Simulation summary

- PdSO4 [P42/m]: HSE06 BTE-calculated a-axis lattice thermal conductivity κ_L at T = 300 K at the HSE06 level 13.86 W/m-K, κ_L along b at 300 K (BTE, HSE06) 13.86 W/m-K, lattice part of the thermal conductivity parallel to c at 300 K (Boltzmann transport theory, HSE06 hybrid DFT) 13.62 W/m-K, κ-weighted median phonon MFP (HSE06, BTE, 300 K) 52.9 nm, κ_L,avg (300 K, isotopically pure, BTE, HSE06) 14.08 W/m-K, four-phonon scattering fraction for heat-carrying phonons at 300 K (BTE, HSE06) 18.0 %
- Fe4CoGe [P4/mmm, No. 123]: PBEsol formation energy from the elements -0.03 eV atom⁻¹
- MgCdS2 [P-4m2, No. 115]: DD-r2SCANH with spin-orbit coupling DD-r2SCANH minimum direct gap minus fundamental gap 0.00 eV
- Lu3CuO6 [P-1, No. 2]: r2SCAN+U+rVV10 ρ 9.42 g cm⁻³, energy above the convex hull of competing phases 32 meV atom⁻¹
- CuAsO4 [C2/c, No. 15]: r2SCAN+U r2SCAN+U BTE 4ph share of heat-carrying phonon scattering at T = 300 K 10.7 %
- C15 ZrCo2 [Fd-3m], (100) surface: r2SCAN work function Φ 3.73 eV
- Cr5B6 [Cmmm, No. 65]: r2SCAN bulk modulus 253 GPa
- MnFe2Ge3 [Cmmm, No. 65]: r2SCAN shear elastic modulus 73 GPa, modulus of elasticity 178 GPa
- BaAg2GeS4 [I-42m, No. 121]: r2SCAN with independent particles and HSE06's gap polarization-dependent absorption edge shift 0.24 eV, high-frequency dielectric constant ε_∞ in the independent-particle approximation 5.73, theoretical maximum solar cell efficiency for a film 30 nm thick 0.8 %, linear absorption coefficient at a wavelength of 589 nm 0.00 per μm
- BaAlBO4 [Cm, No. 8]: HSE06 ε_inf 2.77, lowest zone-center optical phonon frequency 60 cm-1, maximum zone-center phonon frequency with LO-TO splitting 1076 cm-1
- Y2ScN3 [P-3m1, No. 164]: HSE06 BTE-calculated κ_latt in the direction of easiest heat flow at 300 K (DFT-HSE06) 12.73 W/m-K, fraction of bulk lattice thermal conductivity retained at a grain size of 50 nm at 300 K (HSE06) 62.2 %
- InSbSe [Pm, No. 6]: a photodiode's simulation (drift-diffusion, with HSE06's gap and carriers and r2SCAN+rVV10's spectrum) (remark: for evenly absorbed light, since the calculation absorbs none) photodiode cut-off frequency 13.78 GHz, saturation photocurrent per unit area 3923.9 A/cm²
- RaYInO4 [Pca21, No. 29]: HSE06 formation energy from the elements -2.50 eV atom⁻¹
- Mn2Pd5Cu (110) [Cmmm, No. 65]: r2SCAN γ_surf 1.73 J m-2
- Sc2O2S (scandium oxysulfide) [P63/mmc, No. 194]: r2SCAN+rVV10 ρ 3.81 g cm⁻³, energy above the convex hull of competing phases -46 meV atom⁻¹, cohesive energy E_c 6.83 eV atom⁻¹
- RaCr2O6 [Cmcm, No. 63]: r2SCAN+U (remark: the magnetic order is undecided) magnetization M 0.22 Bohr magnetons per atom
- Cu2WO4 [P-1, No. 2]: r2SCAN lattice thermal conductivity κ_a at 300 K from r2SCAN BTE calculations 1.59 W/m-K, b-axis lattice thermal conductivity at 300 K from the Boltzmann transport equation with r2SCAN 0.92 W/m-K, lattice thermal conductivity along the c axis at 300 K (BTE, r2SCAN) 1.22 W/m-K, phonon mean free path at 50% cumulative lattice thermal conductivity at 300 K (BTE, r2SCAN) 8.8 nm, direction-averaged phonon thermal conductivity of the isotopically pure crystal at 300 K from the Boltzmann transport equation with r2SCAN 1.21 W/m-K, four-phonon scattering rate of heat-carrying phonons normalized to their total rate at 300 K (Boltzmann equation, r2SCAN functional) 17.4 %
- CuZn2AlS4 [I-42m, No. 121]: r2SCAN+rVV10 shear elastic modulus 36 GPa, modulus of elasticity 96 GPa
- Ti6ZnSn [Pm-3, No. 200]: r2SCAN magnetization M 0.00 Bohr magnetons per atom
- Ba2CuSn3 [Fmmm, No. 69]: r2SCAN+rVV10 magnetization M 0.00 Bohr magnetons per atom
- MgV4Ru5 [P4/mmm, No. 123]: r2SCAN, from the Fermi surface ⟨ω_p⟩ 3.66 eV
- Al2Si2O7 [C2/c, No. 15]: Boltzmann equation in r2SCAN r2SCAN BTE coherent share of κ_lat at 300 K 2.49 %, κ_ph anisotropy ratio (max/min, 300 K, r2SCAN-BTE) 1.20, minimum principal component of κ_ph(300 K) from the BTE at the r²SCAN level 20.09 W/m-K, mean relative spectral width of the phonon modes at 300 K from Boltzmann transport theory at the r²SCAN level 0.74 %, orientationally averaged κ_lat at 300 K from r2SCAN 21.8 W/m-K
- CuIn2PS2 [I-4m2, No. 119], temperature: 300: HSE06 BTE-calculated κ_latt in the direction of easiest heat flow at 300 K (DFT-HSE06) 8.94 W/m-K, κ_L,avg (300 K, isotopically pure, BTE, HSE06) 8.42 W/m-K, four-phonon scattering fraction for heat-carrying phonons at 300 K (BTE, HSE06) 20.3 %, κ-weighted median phonon MFP (HSE06, BTE, 300 K) 228.6 nm, BTE-calculated a-axis lattice thermal conductivity κ_L at T = 300 K at the HSE06 level 8.94 W/m-K, κ_L along b at 300 K (BTE, HSE06) 8.94 W/m-K
- Mg3Ta6O11 [P-3m1, No. 164]: r2SCAN+rVV10 ρ 9.45 g cm⁻³, energy above the convex hull of competing phases 4 meV atom⁻¹, cohesive energy E_c 7.06 eV atom⁻¹
- BaGe2O5 (barium digermanate) [Cmce, No. 64]: Boltzmann equation in r2SCAN r2SCAN BTE coherent share of κ_lat at 300 K 6.80 %, mean relative spectral width of the phonon modes at 300 K from Boltzmann transport theory at the r²SCAN level 1.73 %
- ScRhSi [Pnma], no spin: r2SCAN formation energy from the elements -1.17 eV atom⁻¹
- Cd5SeS4 [Cmc21, No. 36], temperature: 300: r2SCAN largest eigenvalue of κ_lat (r2SCAN, phonon BTE, T = 300 K) 7.95 W/m-K, direction-averaged phonon thermal conductivity of the isotopically pure crystal at 300 K from the Boltzmann transport equation with r2SCAN 6.92 W/m-K, four-phonon scattering rate of heat-carrying phonons normalized to their total rate at 300 K (Boltzmann equation, r2SCAN functional) 29.0 %, phonon mean free path at 50% cumulative lattice thermal conductivity at 300 K (BTE, r2SCAN) 216.2 nm, lattice thermal conductivity κ_a at 300 K from r2SCAN BTE calculations 6.13 W/m-K, b-axis lattice thermal conductivity at 300 K from the Boltzmann transport equation with r2SCAN 6.29 W/m-K
- Sc2PdIn8 [P4/mmm, No. 123]: r2SCAN, for the best-conducting or the mean polarisation lowest plasmon energy for the most conductive or the average polarisation 12.12 eV
- SrGa2As2O7 [Pnma]: r2SCAN shear elastic modulus 21 GPa, modulus of elasticity 56 GPa
- MgFeC2 [Amm2]: PBEsol (remark: the magnetic order is undecided) magnetization M 0.00 Bohr magnetons per atom
- Ru2SeS3 [R-3, No. 148]: r2SCAN+rVV10 V/N 15.5 Å3/atom
- Na2Si2O5 [Ccc2]: HSE06 theoretical energy band gap 6.18 eV